Computed values

## Ruddlesden-Popper Sr2SnO4 (space group I4/mmm)
HSEsol results
energy of formation: -2.5 eV/atom

## HfF4 (space group Cmcm)
r2SCAN results
energy of formation: -4.0 eV/atom
observed: HfF4 (monoclinic, C2/c): formation enthalpy = -1931 kJ/mol, or -4.003 eV/atom

## EuNi5 (space group P6/mmm)
PBE results
energy of formation: -0.2 eV/atom

## Ho5Th3S6 (space group R-3m)
r2SCAN results
energy of formation: -1.8 eV/atom

## Tl2S3 (space group Cmc21)
r2SCAN+rVV10 results
energy of formation: -0.3 eV/atom

## InBr3 (space group P21/c)
r2SCAN+rVV10 results
energy of formation: -0.9 eV/atom
observed: InBr3 (C2/m): formation enthalpy = -98.2 kcal/mol (298 K)

## IrTeCl (space group P3m1)
r2SCAN+D4 results
energy of formation: -0.5 eV/atom

## Ra4TiSi3O12 (space group Pm)
HSE06 results
energy of formation: -3.0 eV/atom

## CuS4 (space group P2)
PBE results
energy of formation: 0.0 eV/atom

## ilmenite MnIrO3
r2SCAN+U results
energy of formation: -1.3 eV/atom

## NH2S2Cl3 (space group P1)
r2SCAN+D4 results
energy of formation: -0.2 eV/atom

## Sc2Zr5O13 (space group P1)
PBE results
energy of formation: -3.4 eV/atom

## Tl2CrCl4 (space group Cmce)
r2SCAN+rVV10 results
energy of formation: -1.3 eV/atom

## Ac2Ti3O9 (space group P4/mmm)
r2SCAN+U results
energy of formation: -3.6 eV/atom

## CsCuZrS3 (space group Cmcm)
r2SCAN results
energy of formation: -1.5 eV/atom

## Hf2Sn2Se5S (space group Pmn21)
HSE06+D3 results
energy of formation: -1.1 eV/atom

## NaIr4CdGe4 (space group P4/mmm)
r2SCAN results
energy of formation: -0.3 eV/atom

## Ca5ZnPb3 (space group P63/mcm)
r2SCAN results
energy of formation: -0.6 eV/atom

## DyMg8 (space group I4/mmm)
PBE results
energy of formation: 0.0 eV/atom

## LiReN2 (space group R3m)
r2SCAN results
energy of formation: -0.7 eV/atom

## BPO4 (space group P1)
r2SCAN results
energy of formation: -2.5 eV/atom

## K2BeSiS4 (space group C2)
r2SCAN results
energy of formation: -1.3 eV/atom

## AuCl3 (space group P21/c)
r2SCAN+D4 results
energy of formation: -0.4 eV/atom
observed: formation enthalpy = -117.6 kJ/mol (298.15 K)

## NaCo2InSe4 (space group P-3m1)
r2SCAN+rVV10 results
energy of formation: -0.6 eV/atom